Calculations on Mg₃Se₂Te (Imm2, no. 44) with PET-MAD-S 1.6 (machine-learned potential) (remark: without LO-TO splitting) yield a maximum zone-center phonon frequency (no LO-TO splitting) of 296 1/cm.
With r2SCAN, we obtain for greenockite (CdS) (+1% biaxial strain in the (11-20) plane) a unit cell dimension a of 4.187 Å, a cell parameter along the c axis of 6.841 Å, a density of 4.669 g/cm³, an average nearest-neighbour interatomic distance of 2.553 Å, a d_min(Cd–first shell) of 2.553 Å and a maximum first-shell bond length around cadmium of 2.562 Å. In experiments on unstrained CdS (hexagonal, P63mc), the density is 4.826 g/cm³ (single crystal, 298 K). In experiments on unstrained CdS (wurtzite, P63mc), a = 4.16, c = 6.76 Å (300 K).
Calculations on CdInIr₂ (P4/mmm, no. 123) with r2SCAN (remark: without LO-TO splitting) yield a maximum zone-center phonon frequency (no LO-TO splitting) of 196 1/cm.
Calculations on InCu (P63/mmc) with HSE06 yield a mean density of states in a window of roughly ±0.2 eV centred on EF of 0.367 states/eV per atom and an average Fermi velocity of 12.48 10⁵ m/s.
Calculations on Ge₃Sb₂SeTe₅ (R3m, no. 160) with rVV10 yield a lowest zone-centre optic mode frequency (negative when imaginary) of 24.54 1/cm.
With r²SCAN+SOC, we obtain for L12 Al₃Zr (Pm3̄m, no. 221) a mean density of states in a window of roughly ±0.2 eV centred on EF of 0.434 states/eV per atom and an average Fermi velocity of 7.440 10⁵ m/s.
With PBEsol, we obtain for Cd₃Ca₂Se₄Te (Cm, no. 8) (+2.25% uniaxial strain along [100]) (remark: without LO-TO splitting) a maximum zone-center phonon frequency (no LO-TO splitting) of 206 1/cm.
With PET-OMat-S (machine-learned potential), we obtain for In₇NAs₆ (R3m, no. 160) a lowest zone-centre optic mode frequency (negative when imaginary) of 24.51 1/cm.
With r²SCAN+rVV10, we obtain for MnTi₃ (Immm, no. 71) a mean density of states in a window of roughly ±0.2 eV centred on EF of 0.711 states/eV per atom and an average Fermi velocity of 3.105 10⁵ m/s.
Calculations on AuCs₃IBr (Imm2, no. 44) with PET-OMat-S (machine-learned potential) yield an ω_max(Γ) of the simulation cell of 73.11 1/cm and a Cs₃AuI₂–Cs₃AuBr₂ mixing energy (Immm endmembers as reference) of 3.153 meV/atom.
Calculations on Li2SiS3 (Cmc21) (at 4 GPa) with PBEsol yield a lowest zone-centre optic mode frequency (negative when imaginary) of 78.06 1/cm, a ⟨ε∞⟩ of 4.713 and a mean long-wavelength refractive index of 2.171.
With PET-OMat-S (machine-learned potential), we obtain for SnCdMgS₃ (P3m1, no. 156) (+1% biaxial strain in the (11-20) plane, other dimensions held) an E(ε) − E(0) of 1.864 meV/atom and an avg. in-plane stress (+ = tension) of 1.405 GPa.